DFT results

1. La4TiCAs4 (P-6m2), at 2 GPa: DFT-PBEsol calculated energy gap 0.00 eV
2. AlBN2 (#59), external pressure of 6 GPa: rev-vdW-DF2 volume per atom 8.7 A^3/atom
3. PbCl2, nanosheet, uniaxially strained by +0.5% along a shortest lattice vector: RPBE IP 7.37 eV
4. WMoCSi (Pmm2): PET-OMAD-S (machine-learned potential) bulk modulus 249 GPa
5. Ta2NbVO10 (#25): DFT-r2SCAN harmonic average of the effective mass of holes over crystal directions 2.340 m₀
6. YPt5 (#191): SevenNet-0 (machine-learned potential) volume per atom 18.5 A^3/atom
7. WRuCuAl (#47), external pressure of 2.5 GPa: DFT-PBE electronic density of states near the Fermi level (within about 0.2 eV) 0.480 states/eV per atom, average electron speed at the Fermi level 4.990 10⁵ m/s
8. ZrBeSi (#194): DFT-PBEsol volume per atom 14.2 A^3/atom
9. Ag6GaBi (Pmm2), -2.25% biaxial strain in the (001) plane: PW91 electronic density of states near the Fermi level (within about 0.2 eV) 0.306 states/eV per atom
10. Ti2AlGaO6 (#146): vdW-DF-cx calculated energy gap 0.00 eV
11. Y6ScGaN8 (#12), uniaxial strain ∥ [010]: +3%: DFT-PBEsol lattice parameter a 21.72 Å, b-axis lattice constant 3.448 Å, lattice parameter c 5.802 Å, crystallographic density Dx 5.835 g/cc, mean distance to the closest neighbouring atom 2.345 Å, shortest N–neighbor distance in the first coordination shell 2.269 Å
12. ordered Ge0.5Si0.5O2 (#65), under biaxial strain of -1% in the (100) plane: rigid-ion Morse (force field) volume per atom 8.8 A^3/atom
13. Fe3Co3Ni4 (#99), uniaxial strain ∥ [001]: +2%: DFT-PBE electronic density of states near the Fermi level (within about 0.2 eV) 0.827 states/eV per atom, spin polarization near EF -57.94 %, largest local spin magnetic moment μ_spin 2.653 μB, strain energy per atom 2.766 meV/atom, uniaxial stress (+ tensile, − compressive) 3.870 GPa
14. CaRuO2Se (P4/mmm): DFT-r2SCAN electronic density of states near the Fermi level (within about 0.2 eV) 0.615 states/eV per atom
15. TiCu (#187): EAM (force field) (remark: doubtful: it relaxed to a cell whose proportions differ from the given one's by over 8%; without LO-TO splitting) highest-frequency Γ mode without LO–TO splitting 282 cm-1
16. cubic Li3Bi (#225), under uniaxial strain of -2.25% in the [111] direction, other dimensions fixed: PBE+D3(BJ) (remark: doubtful: the gap is so narrow that the bands may be inverted) electron effective mass 0.35 m₀
17. TiAl (P-6m2), at 12 GPa: MEAM (force field) frequency of the lowest Γ-point optical mode (negative values denote imaginary frequencies) 244.0 cm-1
18. YLuAl2O6 (#121): DFT-r2SCAN (remark: doubtful) harmonic average of the effective mass of holes over crystal directions 1.248 m₀
19. ordered Mg0.5Zn0.5O (#26), uniaxial strain ∥ [100]: +0.8%: PET-MAD-S 1.6 (machine-learned potential) frequency of the lowest Γ-point optical mode (negative values denote imaginary frequencies) 100.5 cm-1
20. Heusler Rh2CuSn, under biaxial strain of +3.6% in the (001) plane: DFT-PBE frequency of the lowest Γ-point optical mode (negative values denote imaginary frequencies) 132.6 cm-1
21. CrPtS4 (#10), under biaxial strain of +2% in the (100) plane: vdW-DF-cx magnetic moment 0.42 μB/atom
22. TiMnO4 (#31): DFT-r2SCAN (remark: not the ground state; doubtful) harmonic average of the effective mass of holes over crystal directions 4.546 m₀
23. 3C-SiC, external pressure of 12 GPa: AM05 H − H(P63mc, form 1) 0.400 meV/atom
24. Ca2ZrGeO6 (#38): r2SCAN+rVV10 electron effective mass 0.44 m₀